crystal & case & theory & remark & result \\
\hline
N on O's site in a stack of amorphous SiO2 between Mo(110) electrodes with 1.8 more O per nm² & 8.9 Å from the electrode's outer plane at interface 1, in the amorphous SiO2, at a site bonded to 2 Si, 8.9×10¹³ per cm² & DFT-r2SCAN & one site in one model & charge state at the electrode's Fermi level -1 e; number of Bader electrons that the electrode gains from the defect -0.35; Bader charge of the N atom -2.27 e; length of the N atom's shortest bond, to Si 1.61 Å \\
an O vacancy in a stack of amorphous Al2O3 between TiN(001) electrodes with 5.2 more O per nm² & 7.6 Å from the electrode's outer plane at interface 1, in the amorphous Al2O3, at a site bonded to 3 Al, 8.6×10¹³ per cm² & LAK & one site in one model; includes another atom's leaving its site & charge state at the electrode's Fermi level 2 e; number of Bader electrons that the electrode gains from the defect 0.81 \\
an O vacancy in a stack of amorphous HfO2 between Pt(111) electrodes & 9.4 Å from the electrode's outer plane at interface 1, in the amorphous HfO2, at a site bonded to 4 Hf, 9.9×10¹³ per cm² & LAK & one site in one model; run without spin & charge state at the electrode's Fermi level 2 e; number of Bader electrons that the electrode gains from the defect 0.93 \\
O vacancy (V_O) in an MIM stack of amorphous HfO$_{2}$ with TiN(111) electrodes, 5.2 more O atoms/nm² & N = 8.6×10¹³ cm⁻², a-HfO$_{2}$ site coordinated to 4 Hf, 9.4 Å from the electrode's outermost plane at interface 1 & DFT-HSE06 & one site in one model; includes a false magnetism of the electrode & charge state at the electrode's Fermi level 0.00 e; number of Bader electrons that the electrode gains from the defect 0.01; shortest distance across the vacancy, Hf-Hf 3.08 Å \\
substitutional nitrogen at the oxygen site in a monoclinic HfO$_{2}$(010) capacitor with two W(110) electrodes and 5.6 extra oxygen atoms per nm² & interface 1, m-HfO$_{2}$ side, 9.0 Å from the electrode's surface plane, site bonded to 3 Hf, 9.4×10¹³ /cm² & DFT-r2SCAN & one site in one model; the defect moves or rebonds away from this site & charge state at the electrode's Fermi level -1 e; number of Bader electrons that the electrode gains from the defect -0.39; Bader charge of the N atom -1.67 e; length of the N atom's shortest bond, to Hf 2 Å \\
single missing O atom in a stack of amorphous Al$_{2}$O$_{3}$ between two Pt(111) electrodes & N = 9.9×10¹³ cm⁻², a-Al$_{2}$O$_{3}$ site coordinated to 4 Al, 5.6 Å from the electrode's outermost plane at interface 1 & DFT-r2SCAN & one site in one model; the defect moves or rebonds away from this site; only metastable here & charge state at the electrode's Fermi level 2 e; number of Bader electrons that the electrode gains from the defect 0.88; shortest distance across the vacancy, Al-Al 2.65 Å \\
O vacancy in Mo(110)/m-HfO$_{2}$(010)/Mo(110) & interface 1, m-HfO$_{2}$ side, 8.7 Å from the electrode's surface plane, site bonded to 3 Hf, 9.4×10¹³ /cm² & DFT-r2SCAN & one site in one model & charge state at the electrode's Fermi level 0.00 e; number of Bader electrons that the electrode gains from the defect 0.01; shortest distance across the vacancy, Hf-Hf 3.28 Å \\
interstitial F in a stack of orthorhombic Hf0.5Zr0.5O2 between TiN(111) electrodes with 5.6 more O per nm² & 7.9 Å from the electrode's outer plane at interface 1, in the orthorhombic Hf0.5Zr0.5O2, 6.3×10¹³ per cm² & LAK & one site in one model; the oxide holds a little charge at the Fermi level & charge state at the electrode's Fermi level -1 e \\